First-principles data

r²SCAN+rVV10 run on OH-terminated SiO₂(101) (α-cristobalite, single silanols, 4.9 OH nm⁻²), etch step (*O)2SiCl2 + Cl2(g) → (*O)SiCl3 + *OCl (Cl2 breaking the Si-O back bond; once the site has reacted with 1 HCl), computational cell spanning 1.63 nm² in the surface plane (remark: not checked against measurements) finished: pre-reaction adsorption energy (negative = favorable) = -0.39 eV, E(product) − E(separated reactants) = 1.21 eV